Computed values

| Crystal | Space group | System | Theory | Mean radial shift ⟨Δr⟩ of the defect's first neighbours (negative if inward) [Å] | Maximum host-atom displacement Δr_max [Å] |
|---|---|---|---|---|---|
| ZrTi₂Pt₉ | No. 123 | neutral Pt on the Ti site, 24-atom cell | DFT-r2SCAN | 0.031 | 0.088 |
| Sr₂Cu₄GeP₃ | No. 115 | neutral Cu vacancy (site 2 of 3), 40-atom cell | DFT-r2SCAN | 0.049 | 0.104 |
| Hf₅ZrN₅ | No. 12 | neutral Hf vacancy (site 3 of 3), 33-atom cell | DFT-r2SCAN | 0.090 | 0.125 |
| Ru₂PtGa₄ | No. 139 | neutral Ru on the Ga site, 28-atom cell | DFT-r2SCAN | 0.075 | 0.203 |